cubic CoSi in P2_13, suspended (111)-oriented film, 0.76 nm in thickness,, 12 atomic layers, unlike faces with the top one Co-terminated and cut 0.71 Å above the next Si layer, with 3 N atoms/nm² adsorbed in an ordered layer on the top face, 300 K, current along [1-21] by RPBE on rescaled r2SCAN geometries (remark: not checked against measurements; functionals differ widely on its moments) -> ballistic-limit G/W 1.93 G₀/nm, Sharvin conductance per unit area 0.194 ×10¹⁵ S/m², ratio of ballistic conductance per cross-sectional area to that of the bulk 2.55, ratio of electrical conductivity to that of the bulk for a common constant relaxation time 1.79, ratio of majority-spin to total ballistic conductance 48 %, ballistic conductance relative to the clean film along the same crystal direction 0.730
Al3Ti in I4/mmm, free-standing 1.83 nm thick (112) film, D022 structure, 8 atomic layers, 300 K, current along [1-10] by r²SCAN (remark: not checked against measurements; magnetic here, unlike the bulk, perhaps spuriously; functionals differ widely on its moments) -> conductance per unit width in the ballistic limit (Fermi energy shifted by -0.2 eV) 7.61 G₀/nm, conductance per unit width in the ballistic limit (Fermi energy shifted by -0.1 eV) 7.89 G₀/nm, conductance per unit width in the ballistic limit (Fermi energy shifted by +0.1 eV) 6.75 G₀/nm, conductance per unit width in the ballistic limit (Fermi energy shifted by +0.2 eV) 6.32 G₀/nm
cubic AuAl2 in Fm-3m, suspended (110)-oriented film, 0.85 nm in thickness,, 4 atomic layers, 300 K, current along [001] by RPBE on rescaled r2SCAN geometries (remark: not checked against measurements) -> ballistic-limit G/W 8.10 G₀/nm, Sharvin conductance per unit area 0.728 ×10¹⁵ S/m², ratio of ballistic conductance per cross-sectional area to that of the bulk 1.00, ratio of electrical conductivity to that of the bulk for a common constant relaxation time 0.702
cubic PtAl2 in Fm-3m, suspended (100)-oriented film, 3.15 nm in thickness,, 21 atomic layers, both faces Al-terminated, 300 K, current along [011] by PBEsol on rescaled r2SCAN geometries (remark: not checked against measurements) -> conductance per unit width in the ballistic limit (Fermi energy shifted by -0.2 eV) 32.7 G₀/nm, conductance per unit width in the ballistic limit (Fermi energy shifted by -0.1 eV) 32.4 G₀/nm, conductance per unit width in the ballistic limit (Fermi energy shifted by +0.1 eV) 30.8 G₀/nm, conductance per unit width in the ballistic limit (Fermi energy shifted by +0.2 eV) 31.8 G₀/nm
orthorhombic Ni2Si in Pnma, suspended (100)-oriented film, 0.49 nm in thickness,, 12 atomic layers, both faces Ni-terminated and cut 0.63 Å above the next Ni layer, 300 K, current along [001] by RPBE on rescaled r2SCAN geometries (remark: not checked against measurements) -> conductance per unit width in the ballistic limit (Fermi energy shifted by -0.2 eV) 4.69 G₀/nm
trigonal Ta2N in P-3m1, suspended (0001)-oriented film, 3.92 nm in thickness,, 24 atomic layers, both faces Ta-terminated and cut 1.26 Å above the next N layer, 300 K, current along [1-100] by RPBE on rescaled r2SCAN geometries (remark: not checked against measurements) -> ballistic-limit G/W 25.7 G₀/nm, Sharvin conductance per unit area 0.503 ×10¹⁵ S/m², ratio of ballistic conductance per cross-sectional area to that of the bulk 0.738, ratio of electrical conductivity to that of the bulk for a common constant relaxation time 0.599
tetragonal Pt2Si in I4/mmm, suspended (112)-oriented film, 0.61 nm in thickness,, 3 atomic layers, 300 K, current along [1-10] by RPBE on rescaled r2SCAN geometries (remark: not checked against measurements) -> ballistic-limit G/W 2.44 G₀/nm, Sharvin conductance per unit area 0.306 ×10¹⁵ S/m², ratio of ballistic conductance per cross-sectional area to that of the bulk 0.573, ratio of electrical conductivity to that of the bulk for a common constant relaxation time 0.308
cubic RuSi in Pm-3m, suspended (100)-oriented film, 3.06 nm in thickness,, 21 atomic layers, both faces Si-terminated, 300 K, current along [011] by PBEsol on rescaled r2SCAN geometries (remark: not checked against measurements) -> ballistic-limit G/W 18.6 G₀/nm, Sharvin conductance per unit area 0.473 ×10¹⁵ S/m², ratio of ballistic conductance per cross-sectional area to that of the bulk 1.05, ratio of electrical conductivity to that of the bulk for a common constant relaxation time 0.664
orthorhombic NiSi in Pnma, suspended (001)-oriented film, 1.11 nm in thickness,, 16 atomic layers, both faces Si-terminated and cut 0.59 Å above the next Ni layer, with 5.9 H atoms/nm² adsorbed in an ordered layer on the top face, 300 K, current along [100] by PBEsol on rescaled r2SCAN geometries (remark: not checked against measurements) -> conductance per unit width in the ballistic limit (Fermi energy shifted by -0.2 eV) 5.19 G₀/nm, conductance per unit width in the ballistic limit (Fermi energy shifted by -0.1 eV) 5.02 G₀/nm, conductance per unit width in the ballistic limit (Fermi energy shifted by +0.1 eV) 6.17 G₀/nm, conductance per unit width in the ballistic limit (Fermi energy shifted by +0.2 eV) 6.27 G₀/nm
hexagonal Al3Ir in P6_3/mmc, suspended (10-10)-oriented film, 0.46 nm in thickness,, 4 atomic layers, both faces Al-terminated, 300 K, current along [1-210] by r²SCAN (remark: not checked against measurements; partly reconstructed from the ideal cut) -> conductance per unit width in the ballistic limit (Fermi energy shifted by -0.2 eV) 3.88 G₀/nm, conductance per unit width in the ballistic limit (Fermi energy shifted by -0.1 eV) 3.64 G₀/nm, conductance per unit width in the ballistic limit (Fermi energy shifted by +0.1 eV) 3.50 G₀/nm, conductance per unit width in the ballistic limit (Fermi energy shifted by +0.2 eV) 3.23 G₀/nm
cubic Ni in Fm-3m, suspended (111)-oriented film, 3 nm in thickness,, 15 atomic layers, 300 K, current along [1-21] by r2SCAN on rescaled PBEsol geometries (remark: not checked against measurements) -> conductance per unit width in the ballistic limit (Fermi energy shifted by -0.2 eV) 52.7 G₀/nm, conductance per unit width in the ballistic limit (Fermi energy shifted by -0.1 eV) 53.6 G₀/nm, conductance per unit width in the ballistic limit (Fermi energy shifted by +0.1 eV) 57.8 G₀/nm, conductance per unit width in the ballistic limit (Fermi energy shifted by +0.2 eV) 57.3 G₀/nm
TiN in Fm-3m, free-standing 1.06 nm thick (100) film, 5 atomic layers, with 5.6 F atoms/nm² adsorbed in an ordered layer on the top face, 300 K, current along [001] by PBEsol on rescaled r2SCAN geometries (remark: not checked against measurements) -> conductance per unit width in the ballistic limit (Fermi energy shifted by -0.2 eV) 12.0 G₀/nm, conductance per unit width in the ballistic limit (Fermi energy shifted by -0.1 eV) 12.4 G₀/nm, conductance per unit width in the ballistic limit (Fermi energy shifted by +0.1 eV) 14.3 G₀/nm, conductance per unit width in the ballistic limit (Fermi energy shifted by +0.2 eV) 14.6 G₀/nm
Al3Zr in I4/mmm, free-standing 2.8 nm thick (001) film, D023 structure, 19 atomic layers, both faces Al-terminated and cut 2.14 Å above the next Al/Zr layer, 300 K, current along [110] by PBEsol on rescaled r2SCAN geometries (remark: not checked against measurements) -> conductance per unit width in the ballistic limit (Fermi energy shifted by -0.2 eV) 14.7 G₀/nm, conductance per unit width in the ballistic limit (Fermi energy shifted by -0.1 eV) 15.5 G₀/nm, conductance per unit width in the ballistic limit (Fermi energy shifted by +0.1 eV) 17.3 G₀/nm, conductance per unit width in the ballistic limit (Fermi energy shifted by +0.2 eV) 18.5 G₀/nm
orthorhombic Cu3Al in Pmmn, suspended (001)-oriented film, 1.34 nm in thickness,, with the a axis shorter than b, 12 atomic layers, both faces Al/Cu-terminated and cut 0.77 Å above the next Cu layer, 300 K, current along [100] by PBEsol on rescaled r2SCAN geometries (remark: not checked against measurements) -> conductance per unit width in the ballistic limit (Fermi energy shifted by -0.2 eV) 14.4 G₀/nm, conductance per unit width in the ballistic limit (Fermi energy shifted by -0.1 eV) 14.8 G₀/nm, conductance per unit width in the ballistic limit (Fermi energy shifted by +0.1 eV) 15.6 G₀/nm, conductance per unit width in the ballistic limit (Fermi energy shifted by +0.2 eV) 15.3 G₀/nm
hexagonal Co in P6_3/mmc, suspended (0001)-oriented film, 1.19 nm in thickness,, 6 atomic layers, with 9.6 N atoms/nm² adsorbed in an ordered layer on the top face, 300 K, current along [1-100] by PBEsol (remark: not checked against measurements) -> conductance per unit width in the ballistic limit (Fermi energy shifted by -0.2 eV) 15.4 G₀/nm, conductance per unit width in the ballistic limit (Fermi energy shifted by -0.1 eV) 15.8 G₀/nm, conductance per unit width in the ballistic limit (Fermi energy shifted by +0.1 eV) 16.1 G₀/nm, conductance per unit width in the ballistic limit (Fermi energy shifted by +0.2 eV) 16.2 G₀/nm
trigonal Ni2Al3 in P-3m1, suspended (11-20)-oriented film, 0.4 nm in thickness,, 2 atomic layers, 300 K, current along [1-100] by PBEsol on rescaled r2SCAN geometries (remark: not checked against measurements) -> ballistic-limit G/W 6.08 G₀/nm, Sharvin conductance per unit area 1.18 ×10¹⁵ S/m², ratio of ballistic conductance per cross-sectional area to that of the bulk 1.95, ratio of electrical conductivity to that of the bulk for a common constant relaxation time 1.29